Relaxed structures from a DFT study of the aqueous equilibrium [Sn(C2H8NO)(OH)(H2O)2]²⁺ ⇌ [Sn(C2H7NO)(OH)(H2O)]⁺ + H2O + H⁺; ligand, in any protonation state: ethanolamine

They can include metastable forms and fragments. Learned potentials proposed many of the starting structures.

A dissolved species (2 C, 10 H, 1 N, 3 O and 1 Sn atoms, charge +1, singlet), relaxed in B3LYP-D4 in a continuum of water:
17
pbc="F F F"
Sn 0.809 -0.726 1.298
N -0.156 -0.461 -0.811
C -1.53 0.091 -0.798
C -1.603 1.276 0.148
O -1.168 0.895 1.466
H -0.139 -1.362 -1.299
H 0.472 0.159 -1.334
H -1.835 0.404 -1.809
H -2.213 -0.703 -0.462
H -0.925 2.078 -0.178
H -2.627 1.675 0.188
O 2.432 -1.912 -0.262
O 1.883 0.97 0.766
H 2.808 -2.715 0.135
H 2.487 1.24 1.475
H 3.197 -1.34 -0.445
H -1.89 0.431 1.922

A dissolved species (2 C, 10 H, 1 N, 3 O and 1 Sn atoms, charge +1, singlet), relaxed in B3LYP-D4 in a continuum of water:
17
pbc="F F F"
Sn -0.517 -1.535 -0.698
N 1.116 0.118 -0.48
C 0.729 0.953 0.685
C -0.792 1.095 0.71
O -1.417 -0.172 0.595
H 2.052 -0.278 -0.359
H 1.14 0.675 -1.339
H 1.074 0.436 1.592
H 1.215 1.94 0.638
H -1.089 1.577 1.658
H -1.113 1.766 -0.112
O 0.81 -2.335 1.359
O -1.11 0.114 -2.585
H 0.593 -3.253 1.588
H -1.82 -0.246 -3.142
H -1.453 0.964 -2.26
H 0.583 -1.817 2.15

A dissolved species (2 C, 12 H, 1 N, 4 O and 1 Sn atoms, charge +1, singlet), relaxed in B3LYP-D4 in a continuum of water:
20
pbc="F F F"
Sn 1.432 -1.054 0.495
N 0.153 0.704 -0.436
C -1.045 0.425 -1.261
C -2.025 -0.509 -0.568
O -2.399 -0.061 0.739
H -0.103 1.306 0.353
H 0.824 1.246 -0.987
H -0.72 -0.049 -2.199
H -1.544 1.374 -1.518
H -1.578 -1.504 -0.422
H -2.917 -0.628 -1.204
O 2.915 -0.258 -1.426
O -0.253 -0.573 2.304
O 2.551 0.414 1.452
H -0.41 -1.357 2.855
H 3.631 0.307 -1.09
H 2.082 0.775 2.221
H -2.836 0.805 0.685
H 3.365 -0.996 -1.871
H -1.124 -0.366 1.877

A dissolved species (2 C, 8 H, 1 N, 2 O and 1 Sn atoms, charge +1, singlet), relaxed in B3LYP-D4 in a continuum of water:
14
pbc="F F F"
Sn -0.11 2.132 0.137
N 0.967 0.19 0.862
C 0.945 -0.883 -0.16
C -0.426 -0.932 -0.808
O -0.77 0.378 -1.323
H 1.931 0.399 1.14
H 0.479 -0.112 1.713
H 1.711 -0.652 -0.914
H 1.18 -1.86 0.29
H -0.453 -1.664 -1.626
H -1.205 -1.182 -0.073
O -1.602 1.498 1.413
H -2.268 2.189 1.556
H -0.381 0.499 -2.207

A dissolved species with 12 outer waters (2 C, 34 H, 1 N, 15 O and 1 Sn atoms, charge +1, singlet), relaxed in B3LYP-D4 in a continuum of water:
53
pbc="F F F"
Sn -1.519 -0.99 0.416
N -2.228 -0.735 -1.804
C -3.59 -0.171 -1.921
C -3.753 0.985 -0.952
O -3.45 0.49 0.357
H -2.158 -1.648 -2.27
H -1.55 -0.115 -2.263
H -3.787 0.173 -2.948
H -4.311 -0.965 -1.678
H -3.067 1.81 -1.209
H -4.787 1.362 -0.985
O 0.396 -2.117 -0.94
O -0.367 0.767 0.177
H 1.006 -2.456 -0.238
H 0.567 0.565 0.42
H 0.942 -1.448 -1.419
H -3.396 1.239 1.03
O -0.072 1.395 -2.385
H -0.209 1.277 -1.4
H -0.068 2.35 -2.543
O 0.427 2.608 3.511
H 0.044 2.941 2.657
H 0.447 3.375 4.104
O 2.93 1.605 2.949
H 2.06 2.016 3.176
H 3.518 2.35 2.754
O 3.426 -2.422 -2.91
H 2.973 -1.582 -2.659
H 4.147 -2.156 -3.501
O -1.756 0.952 4.037
H -0.944 1.506 3.963
H -2.015 1.005 4.969
O -3.206 2.388 2.159
H -2.431 2.859 1.776
H -2.806 1.875 2.903
O -1.262 -3.554 -2.616
H -0.565 -3.145 -2.054
H -0.849 -3.664 -3.485
O 2.293 0.1 0.747
H 2.324 -0.848 1
H 2.594 0.621 1.531
O -0.77 3.17 1.148
H -0.474 3.834 0.509
H -0.622 2.27 0.72
O 2.136 -0.186 -2
H 1.444 0.453 -2.291
H 2.333 0.057 -1.067
O 2.245 -2.682 0.98
H 3.021 -3.066 0.492
H 2.098 -3.247 1.753
O 4.295 -3.535 -0.564
H 4.017 -3.168 -1.443
H 4.329 -4.495 -0.69

A dissolved species with 12 outer waters (2 C, 34 H, 1 N, 15 O and 1 Sn atoms, charge +1, singlet), relaxed in B3LYP-D4 in a continuum of water:
53
pbc="F F F"
Sn -0.81 -0.35 -0.242
N 0.681 1.368 0.186
C 0.112 2.2 1.272
C -1.391 2.331 1.06
O -1.973 1.04 0.881
H 1.595 0.99 0.455
H 0.832 1.944 -0.657
H 0.313 1.698 2.229
H 0.587 3.193 1.291
H -1.846 2.822 1.937
H -1.595 2.961 0.175
O 0.354 -1.176 1.998
O -1.283 1.083 -2.198
H 0.108 -2.131 2.044
H -0.849 0.633 -2.964
H -2.259 1.054 -2.388
H 0.071 -0.774 2.86
O 5.02 -1.816 2.395
H 5.082 -2.759 2.171
H 4.961 -1.802 3.363
O -0.385 -3.826 2.009
H -1.099 -3.943 1.362
H 0.325 -4.407 1.694
O -0.514 -0.039 4.311
H -0.528 -0.651 5.062
H -1.461 0.049 4.027
O 2.41 1.045 -3.343
H 1.618 0.65 -3.766
H 2.651 0.377 -2.654
O -4.505 1.269 0.053
H -3.571 1.163 0.389
H -5.005 0.546 0.46
O 2.92 -0.998 -1.572
H 2.863 -0.875 -0.593
H 2.184 -1.593 -1.822
O 0.82 -2.555 -2.704
H 1.13 -3.339 -3.185
H 0.126 -2.882 -2.109
O 0.082 -0.304 -4.124
H -0.274 -0.496 -5.005
H 0.285 -1.177 -3.711
O -2.984 0.254 3.222
H -3.419 -0.603 3.094
H -2.629 0.501 2.321
O 2.872 -0.559 1.136
H 2.033 -0.877 1.545
H 3.603 -1.019 1.606
O -3.969 1.052 -2.592
H -4.28 0.198 -2.929
H -4.262 1.081 -1.643
O 1.363 3.211 -2.072
H 2.094 3.778 -1.783
H 1.797 2.461 -2.555

A dissolved species with 12 outer waters (2 C, 36 H, 1 N, 16 O and 1 Sn atoms, charge +1, singlet), relaxed in B3LYP-D4 in a continuum of water:
56
pbc="F F F"
Sn -0.058 1.293 -0.353
N -2.118 1.143 -1.486
C -2.046 1.338 -2.949
C -0.916 0.512 -3.529
O 0.295 0.905 -2.878
H -2.754 1.826 -1.065
H -2.499 0.212 -1.265
H -2.995 1.055 -3.431
H -1.866 2.406 -3.144
H -0.845 0.692 -4.615
H -1.099 -0.564 -3.366
O 2.329 0.251 2.456
O -0.01 -0.814 -0.305
O -1.719 1.172 1.449
H 1.024 0.275 -3.122
H 2.027 1.132 2.768
H 1.543 -0.337 2.45
H 0.229 -1.139 0.588
H -1.988 0.265 1.744
H -1.428 1.664 2.261
O 0.587 -2.676 -2.158
H 0.396 -1.989 -1.464
H 1.125 -2.191 -2.816
O 0.274 -1.631 2.41
H 0.537 -2.54 2.619
H -0.715 -1.62 2.431
O 2.769 3.636 0.635
H 3.527 4.239 0.681
H 3.155 2.754 0.418
O 2.198 -0.86 -3.558
H 2.577 -0.775 -4.446
H 2.962 -0.827 -2.92
O 4.106 -0.852 -1.672
H 3.949 -0.166 -0.976
H 5.013 -0.697 -1.978
O -0.907 2.647 3.563
H -0.966 2.171 4.406
H 0.061 2.784 3.413
O 3.731 1.035 0.297
H 3.197 0.662 1.053
H 4.633 1.102 0.646
O 1.761 2.916 3.064
H 2.303 3.306 3.766
H 2.119 3.277 2.211
O -2.512 -1.754 -0.592
H -1.565 -1.456 -0.506
H -2.479 -2.439 -1.294
O -1.946 -3.466 -2.753
H -0.991 -3.229 -2.616
H -1.99 -4.425 -2.626
O -2.414 -1.388 2.123
H -2.64 -1.714 1.222
H -3.174 -1.599 2.715
O -4.524 -1.976 3.798
H -5.028 -1.188 4.055
H -4.231 -2.361 4.639
